## bare (-111) surface of monoclinic ZrO2, surface Zr atom (bonded to 6 O, and to N of the adsorbate; 1.4 Å below the adsorbate-free surface's top heavy atom) beside intact adsorbed NF3, θ = 0.75 nm⁻²
r2SCAN+rVV10 results
remark: at best metastable, as a reacted form is lower
shortest bond length Zr-O: 2.07 Å
longest bond length Zr-O: 2.16 Å
bond length Zr-N (to the adsorbate): 2.66 Å